First-principles data

## Tl3AsO4 (P63)
r2SCAN meta-GGA results
calculated electronic band gap E_g in the nonpolar reference state: 3.08 eV